compound & case & functional & R(As-Ga) in the transition-state geometry, new bond [angstrom] & R(H-As) in the transition-state geometry, new bond [angstrom] & transition-state interatomic distance of the As–H bond broken in the reaction [angstrom] & lower bound on the imaginary frequency of the transition state [1/cm] \\
\hline
clean GaAs(111)A-2×2 & reaction AsH3(g) → AsH2* + H* (dissociative adsorption; AsH2 goes to the Ga atom and H to the As atom) at two bonded surface atoms (bare Ga and bare As), 1.66 nm² cell & r2SCAN+rVV10 & 2.52 & 1.77 & 1.84 & 761 \\